First-principles data

At the r²SCAN level, ZrRh (space group Cmcm) shows a bulk modulus of 168 GPa. At the r²SCAN level, tetragonal LaVO<sub>4</sub> shows an energy of formation of -3.3 eV/atom. At the r²SCAN level, AgCdAlTe3 (space group C222) shows a volume of 32 Å³/atom. According to r²SCAN, TaGe (space group P2<sub>1</sub>3) has a width of the hyperbolic range of photon energy of 0.00 eV, a chroma C* of 4, a lightness L* of 75, a redness a* of -1, a yellowness b* of 4 and a least plasma energy over polarisations of 4.35 eV.